First-principles data

DFT (PBEsol) predicts that AgAlMo₈Nb₄Ti₂ (C2/m, monoclinic) has a shear modulus (VRH average) of 64.17 GPa, a Hill-averaged Young's modulus of 174.7 GPa, a frequency of the highest optical mode at Γ in the computed cell of 319.5 cm⁻¹, a TiNb₂Mo₄Al–TiNb₂Mo₄Ag mixing energy (R-3m endmembers as reference) of -4.718 meV atom⁻¹, a ν_VRH of 0.361 and a longitudinal wave velocity of the polycrystalline aggregate of 5.731 km s⁻¹.